TiN(111), with a full layer of F in the places of the next N, band of the symmetric Ti-F stretch of F bonded to three Ti (mixed with the motion of the slab's own bonds; the lower in wavenumber of 2 such; 11 modes per cell), A_cell = 0.9 nm² by PBEsol (remark: not checked against measurements; an idealized termination; less sure, as it couples to atoms that were held) → infrared intensity I⊥ (per cell, field perpendicular to the surface plane) 0.0 km/mol
bare Si(001)-2×1, band of the bend of OH bonded to Si (mixed with the Si-O stretch of OH bonded to Si; one mode per cell) at the reacting site after the step H2O(g) → OH* + H* (at the two atoms of one dimer (bare Si and bare Ge)), A_cell = 2.4 nm² by PBEsol (remark: not checked against measurements; the product may have lower forms) → infrared intensity I⊥ (per cell, field perpendicular to the surface plane) 79 km/mol
α-cristobalite SiO2(101) with 4.9 single silanols per nm², band of the C-C stretch of CH3 bonded to C (the lower in wavenumber of 2 such; 2 modes per cell) at the reacting site after the step O-SiMe3* + [AlMe2(OiPr)]2 → O-Al2Me3(OiPr)2* + SiMe4 (earlier: SiMe3(NMe2) binds at O-H and loses NMe2 as HNMe2), 1.6 nm² cell by PBEsol (remark: not checked against measurements; the product may have lower forms; rough, from few k-points) → infrared intensity per cell, sum of the two in-plane polarizations 150 km/mol
bare buckled-dimer Ge(100)-p(2×2) surface, band of the rock of CH3 bonded to Si (mixed with the antisymmetric Si-C stretch of CH3 bonded to Si; the 3rd highest in wavenumber of 3 such; 2 modes per cell) at the reacting site after the step SiMe3(NMe2) → SiMe3* + NMe2*, A_cell = 1.3 nm² by PBEsol (remark: not checked against measurements; the product may have lower forms; rough, from few k-points) → infrared intensity per cell, sum of the two in-plane polarizations 33 km/mol
bare β-Si3N4(0001), band of the C-C stretch of CH3 bonded to C (mixed with the N-C stretch of CH3 bonded to N; the 2nd highest in wavenumber of 3 such; 2 modes per cell) at the reacting site after the step Hf(NEtMe)4 → Hf(NEtMe)3* + NEtMe*, 1.5 nm² cell by PBEsol (remark: not checked against measurements; the product may have lower forms) → infrared intensity I⊥ (per cell, field perpendicular to the surface plane) 7.0 km/mol
clean Ru(0001), band of the symmetric N-C stretch of CH3 bonded to N (4 modes per cell) at the reacting site after the step Hf(NMe2)4 → Hf(NMe2)3* + NMe2*, A_cell = 1.0 nm² by rev-vdW-DF2 (remark: not checked against measurements; the product may have lower forms) → infrared intensity I⊥ (per cell, field perpendicular to the surface plane) 44 km/mol
amorphous InGaZnO4 with 6.9 OH/nm², band of the umbrella of CH3 bonded to C (mixed with the wag of CH2 bonded to C and O; 3 modes per cell) at the reacting site after the step O-H* + Si(OEt)4 → O-Si(OEt)3* + EtOH, A_cell = 1.2 nm² by rev-vdW-DF2 (remark: not checked against measurements; one small patch, and a learned potential made the glass; the product may have lower forms) → infrared intensity I⊥ (per cell, field perpendicular to the surface plane) 2.1 km/mol
hydroxylated bixbyite Y2O3(111) surface with 3.1 bridging OH/nm², band of the bend of OH bonded to three Y (the lower in wavenumber of 2 such; one mode per cell) at the reacting site after the step O-H* + MoO2Cl2 → O-MoO2Cl* + HCl, A_cell = 1.9 nm² by PBEsol (remark: not checked against measurements; the product may have lower forms) → infrared intensity I⊥ (per cell, field perpendicular to the surface plane) 0.2 km/mol